* Re (space group P63/mmc), free-standing 0.42 nm thick (10-11) film, 4 atomic layers, both faces Re-terminated and cut 0.35 Å above the next layer: r²SCAN separation of atomic planes 1 and 2 from the top after relaxation 0.273 Å, separation of atomic planes 2 and 3 from the top after relaxation 1.627 Å, separation of atomic planes 3 and 4 from the top after relaxation 0.273 Å